* amorphous HfO2 with 6.7 OH per nm², reaction [C3H7O]* + Hf(NMe2)4 → NMe2* + [C3H7O]Hf(NMe2)3 (Hf(NMe2)4 = tetrakis(dimethylamido)hafnium) at a full inhibitor layer of isopropanol (bound by iPrOH + OH* → C3H7O* + H2O; 5.0 per nm²), 1.19 nm² cell: r2SCAN+rVV10 (remark: not checked against measurements; one patch of a glass that a learned potential made) reaction energy with the products still adsorbed, referenced to the separated reactants -0.11 eV